According to PBEsol, CaPbTi$_{2}$O$_{6}$ [Amm2] has a calculated band gap of 2.22 eV.
According to r2SCAN+rVV10, NaSrZrSbO6 [F-43m] has a crystallographic density D$_{x}$ of 5.35 g cm⁻³, an energy above the convex hull of competing phases of 9 meV atom⁻¹ and a cohesive energy of 5.64 eV/atom.
According to r2SCAN+rVV10, Sb4O5I2 [P21/c] has a net magnetization of 0.00 μ_B/atom.
According to r2SCAN+U+rVV10, FeIrBr$_{6}$ [C2] has a formation energy of -0.52 eV/atom.
According to HSE06, Ca7W4O19 [C2/m] has a formation energy of -2.68 eV/atom.
According to r2SCAN, γ′-tetrairon nitride [Pm$\bar{3}$m] has a formation energy of -0.06 eV/atom. When Fe4N (Pm-3m) is measured, the formation enthalpy is -2.55 kcal/mol (298 K).
According to HSE06, ZnInAsTe [R3m] has a calculated minimum direct energy gap of 0.91 eV, a crystallographic density D$_{x}$ of 5.52 g cm⁻³ and an energy above the convex hull of competing phases of 14 meV atom⁻¹.
At the r2SCAN level, a Zr$_{2}$NiSi(111) slab [Amm2] shows a surface formation energy of 1.73 J m-2.
At the r2SCAN+rVV10 level, NaInGeSe$_{4}$ [I$\bar{4}$] shows a crystallographic density D$_{x}$ of 4.54 g cm⁻³, an energy above the convex hull of competing phases of 13 meV atom⁻¹ and a cohesive energy of 3.35 eV/atom.
At the r2SCAN+rVV10 level, TaFeSi [Pnma] shows a site magnetic moment (max.) of 2.14 μB, a magnetisation μ$_{0M}$ of 0.00 T, a magnitude of the spin polarisation P at the Fermi energy of 0.00 % and an E(lowest non-FM order) − E(FM) of -83 meV per magnetic atom.
According to revTPSS, CaCuGa4 [Cmcm] has a net magnetization of 0.00 μ_B/atom.
According to r2SCAN, InTe$_{5}$ [P$\bar{1}$] has a calculated band gap of 0.77 eV.
At the HSE06+D3 level, β-GeS2 [P21/c] shows a calculated minimum direct energy gap of 3.50 eV, a crystallographic density D$_{x}$ of 3.07 g cm⁻³ and an energy above the convex hull of competing phases of 13 meV atom⁻¹. In experiments on it, the density is 2.89 g/cm³ (high-temperature form, single crystal, measured density).
According to full matrix elements in PBEsol, on HSE06's bands, SiSe$_{2}$ (silicon diselenide) [P4$_{2}$/nmc] has a μ$_{p}$ (full-matrix-element calculation) of 19 cm²/(V s).
At the r2SCAN+rVV10 level, Ca$_{2}$GeO$_{4}$ (calcium orthogermanate) [Pnma] shows a calculated band gap of 4.24 eV.
According to r2SCAN, NiAuGe2 [P-3m1] has an average volume per atom of 16.2 A^3/atom.
At the HSE06 level, LiCrGeO4 [Imma] shows a calculated band gap of 4.47 eV.
According to r2SCAN with independent particles and HSE06's gap, at long wavelengths, Mg$_{3}$TeO$_{6}$ (magnesium orthotellurate) [R$\bar{3}$] (gap: HSE06, wavelength: 193, thickness: 500) has an independent-particle refractive index in the long-wavelength limit of 1.75 and an independent-particle birefringence Δn in the long-wavelength limit of 0.004.
At the r2SCAN level, Sr$_{7}$Sn(BO$_{3}$)$_{6}$ [R$\bar{3}$] shows a net magnetization of 0.00 μ_B/atom.
At the r2SCAN level, Na$_{2}$SO$_{3}$ (sodium sulphite) [P$\bar{3}$] shows a r2SCAN-BTE phonon thermal conductivity at 300 K, maximised over all directions of 1.33 W m-1 K-1, an isotopically pure average lattice thermal conductivity at 300 K (r2SCAN, BTE) of 1.20 W m-1 K-1, a fractional four-phonon contribution to the inverse lifetime of heat-carrying phonons at 300 K from Boltzmann transport theory at the r2SCAN level of 38.4 %, a phonon MFP at 50% of cumulative κ$_{L}$ at 300 K from the Boltzmann transport equation with r2SCAN of 4.8 nm, a κ$_{L}$ along a at 300 K (BTE, r2SCAN) of 1.33 W m-1 K-1 and a BTE-calculated b-direction phonon thermal conductivity κ$_{ph}$ at 300 K in r2SCAN of 1.33 W m-1 K-1.
At the r2SCAN level, the (012) surface of Au2ZnAl2 [Pmmn] shows a surface formation energy of 1.01 J m-2.
According to r2SCAN, Ho$_{6}$Mn$_{23}$ [Fm$\bar{3}$m] has a shear modulus μ of 62 GPa and an E-modulus of 142 GPa.
At the linear response in r2SCAN level, Sr$_{2}$AlSi$_{3}$ [Imm2] shows an electron-phonon coupling parameter λ$_{el}$-ph of 0.50.
According to r2SCAN, PrAsO$_{4}$ (praseodymium(III) arsenate) [I4$_{1}$/amd] has a bulk modulus B$_{0}$ of 125 GPa.